Calculated properties

PBEsol predicts that Y2In3AlN6 [Pmm2] (at 4 GPa) has a computed direct gap Eg,dir of 0.247 eV.

LDA predicts that Sn3Ge3N8 [Pm, no. 6] (-3% (001) biaxial strain) (remark: doubtful) has a harmonic average of the effective mass of holes over crystal directions of 1.948 m_e.

PBE+D3(BJ) gives SnVS2Se2 [P-6m2] a formation energy from the elements of -0.43 eV atom⁻¹.

HSE06@PBE predicts that SnSiO4 [C2, no. 5] (-3% [001] uniaxial strain, lateral dimensions fixed) has a computed band gap of 4.67 eV.

LDA predicts that RuRh [P2/m, no. 10] has a D(EF) of 1.080 states/eV per atom.

LDA gives MgZnSn4O10 [Amm2, no. 38] (remark: doubtful) a harmonic average of the effective mass of holes over crystal directions of 1.557 m_e.

HSE06 gives AlTaO4 [I-4m2] a computed band gap of 3.72 eV.

B3LYP gives In5AlP6 [P3m1, no. 156] a computed direct gap Eg,dir of 1.852 eV.

PBEsol predicts that SbNbO4 [P21/c] has a formation energy from the elements of -2.14 eV atom⁻¹.

WC gives Ti4V3N7 [C2/m, no. 12] (+2% strain applied along the [100] axis) a computed band gap of 0.00 eV.

PBEsol gives BiFeO3 (bismuth ferrite) [R3c, no. 161] (-0.5% (0001) biaxial strain) (remark: not the ground state) a total magnetic moment per atom of 0.63 μB per atom. Experiment gives BiFeO3 (perovskite) a saturation moment per atom of 0.01 μB (in a saturating field, 5 K, weak ferromagnetism of canted antiferromagnet, epitaxial film, SQUID magnetometry).

TPSS gives β-lithium arsenate a computed direct gap Eg,dir of 4.790 eV.

PBE gives Fe2RuPd [P4/mmm, no. 123] (remark: not the ground state) a total magnetic moment per atom of 1.18 μB per atom.

PBEsol gives Cd2Zn2S3Se [P3m1] a formation energy from the elements of -0.66 eV atom⁻¹.

LAK predicts that Ti5Ga4 [P63/mcm] (+3% uniaxial strain along [0001]) has a D(E) averaged from about 0.4 eV below to about 0.4 eV above EF of 0.958 states/eV per atom.

PBEsol predicts that ZrSiC2 [P6_3mc, no. 186] (+2% (0001) biaxial strain) has an ε⊥ (normal to the (0001) plane) of -1.091 %.